First-principles data

Compound & Symmetry & System & Method & Remark & Result & experimental value \\
\hline
Zn2AlNO2 & Cmc2_1 & - & PBEsol+D3(BJ) & - & volume 11.1 Å³/atom & - \\
spinel Co3Se4 & - & - & BEEF-vdW & - & electronic density of states near the Fermi level (within about 0.4 eV) 0.795 states/eV per atom & - \\
MgAu8 & I4/mmm & - & MACE-MPA-0 (machine-learned potential) & - & C44 28.78 GPa; Hill-averaged Poisson ratio 0.418; longitudinal wave velocity of the polycrystalline aggregate 3.030 km/s; vt (polycrystal) 1.136 km/s; elastic-constant Debye temperature TD 146.4 K & - \\
Pt5CuP & P4/mmm & keeping the Pt5AgP lattice & DFT-PBEsol & - & C33 271.3 GPa; C44 58.57 GPa; Hill-averaged Poisson ratio 0.356; longitudinal wave velocity of the polycrystalline aggregate 4.113 km/s; vt (polycrystal) 1.945 km/s; elastic-constant Debye temperature TD 262.9 K & - \\
CuAgPtNiAl4 & Pmmm & - & PET-OMat-S (machine-learned potential) & - & minimum optical phonon frequency ω_min at the Γ point (imaginary modes negative) 43.95 cm-1 & - \\
D03 Fe3Al & - & - & DFT-PBEsol & - & lattice parameter a 5.662 Å; calculated density 7.119 g/cm³; average nearest-neighbor distance 2.452 Å; minimum distance from Al to its nearest neighbors 2.452 Å; maximum distance from Al to its first-shell neighbors 2.452 Å & a = 5.78 Å (DO3, quoted for 25-35 at.% Al), density 6.72 g/cm³ \\
HNiOCl & Cm & all spins aligned parallel & M06-SX & - & largest local magnetic moment (spin contribution) 1.716 μ_B & - \\
NdBiSbO4Cl & I4/mmm & - & v2-sregTM & - & magnetic moment 0.37 Bohr magnetons per atom & - \\
C2H8IN & C2/m & at a pressure of 3 GPa & rVV10 & doubtful & hole conductivity effective mass (directional harmonic mean) 2.694 m₀ & - \\
FeIr4Mg3 & P4/mmm & - & DFT-PBEsol & - & computed electronic band gap 0.00 eV & - \\
C18H10F2N2O4 & P-1 & - & r²SCAN+D3(BJ) & - & electronic density of states near the Fermi level (within about 0.4 eV) 0.087 states/eV per atom & - \\
K2NaYb3S6 & C2/m & - & DFT (r2SCAN) & - & length of lattice vector c 7.447 Å; calculated density 4.612 g/cm³; angle β between the conventional lattice vectors a and c 108.0 deg & - \\
Sr3GeO & Pnma & +0.75% biaxial strain parallel to (001) & mBJ & - & computed electronic band gap 0.77 eV & - \\
Sr4ZnCdSn4O2S12 & P-4 & - & DFT-PBEsol & - & minimum optical phonon frequency ω_min at the Γ point (imaginary modes negative) 48.32 cm-1; mean electronic dielectric constant ε∞ 5.322; n_avg (long-wavelength limit, mean over directions) 2.307 & - \\
PtPd2Au & P4/mmm & under biaxial strain of +3% in the (001) plane, other dimensions fixed & DFT (r2SCAN) & - & electronic density of states near the Fermi level (within about 0.2 eV) 1.526 states/eV per atom; ⟨vF⟩ 2.499 10⁵ m/s; strain-induced change in total energy 32.48 meV atom⁻¹; direction-averaged in-plane stress σip (positive for tension) 10.11 GPa & - \\
CdMg4S2Se3 & Imm2 & - & hybrid DFT (HSE06) & - & computed electronic band gap 3.11 eV & - \\
ScAlO3 & R-3c & - & DFT-PBEsol & - & effective mass of electrons 2.10 m₀ & - \\
MnFe3S4 & P-42m & - & AM05 & - & electronic density of states near the Fermi level (within about 0.2 eV) 0.756 states/eV per atom; spin polarization P close to the Fermi level -22.42 %; largest local magnetic moment (spin contribution) 1.111 μ_B & - \\
Ga5Al2As5Sb2 & R3m & [0001] axis strained uniaxially by +3% & PET-OMAD-S+D3(BJ) (machine-learned potential) & - & volume 24.0 Å³/atom & - \\
Sc4Ag2LiAl & R-3m & - & PET-OMat-S (machine-learned potential) & - & minimum optical phonon frequency ω_min at the Γ point (imaginary modes negative) 65.63 cm-1 & - \\
Lu2O2Se & P-3m1 & - & DFT-PBEsol & - & formation enthalpy -3.10 eV per atom & - \\
Sc4BSb2 & I4/mmm & -3% biaxial strain in the (100) plane, other dimensions held & SevenNet-0 (machine-learned potential) & - & strain-induced change in total energy 24.46 meV atom⁻¹; direction-averaged in-plane stress σip (positive for tension) -6.402 GPa & - \\
TiV2Fe & Immm & - & DFT-PBEsol & - & electronic density of states near the Fermi level (within about 0.2 eV) 0.615 states/eV per atom; ⟨vF⟩ 4.253 10⁵ m/s; Hill shear modulus 88.19 GPa; modulus of elasticity (Hill average) 231.1 GPa; Hill-averaged Poisson ratio 0.310; longitudinal wave velocity of the polycrystalline aggregate 6.904 km/s & - \\
ScGaAl2O6 & P-3m1 & keeping the ScInAl2O6 lattice & PBE0 & - & computed minimum direct band gap 5.221 eV & - \\